Si(100)-(2×1), with one H on each dimer atom, C atom (in CO2; bonded to 2 O, and to Si of the surface) of reacted CO2 (inserted into a surface Si-Si bond), coverage 0.85 per nm² by PBEsol ΔSCF on r²SCAN+rVV10 geometries (remark: other products may be lower; less sure, as electrons probably drifted into a level that the hole pulls down) → C 1s BE (vs. E_vac of the adsorbate-free surface, one-point calibration to experiment) 292.03 eV
loss of one H atom from adsorbed CH3CH(CH3)CH3 to the surface, forming CH3CH(CH2)CH3* and H*, on Al-terminated CuAl2(001) (θ phase) by harmonic transition-state theory on optB88-vdW//rev-vdW-DF2 (remark: the same calculation in rev-vdW-DF2 missed its lab check on barriers) → log10 kf(200 °C) in s⁻¹ -2.7, log10 kf(300 °C) in s⁻¹ -0.1, log10 kf(400 °C) in s⁻¹ 1.7, 300 °C reverse rate constant per site at unit coverages, log10(k/s⁻¹) 1.9, log10 of the reactive sticking probability at 300 °C -11.7
gas-phase dissociation MgMeCl → MgMe + Cl by ωB97M-V//ωB97X-D3(BJ) (remark: not checked against measurements) → BDE at 0 K 4.97 eV
free pair of neutral xenon and rhenium atoms, lowest state found, a positive value means Re is the positive end of the dipole by scalar-relativistic r²SCAN → dipole moment at a separation of 0.9 Å -4.90 D, dipole moment at a separation of 1 Å -3.74 D, dipole moment at a separation of 1.1 Å -2.45 D, dipole moment at a separation of 1.2 Å -1.93 D, dipole moment at a separation of 1.3 Å -1.16 D, dipole moment at a separation of 1.4 Å -0.26 D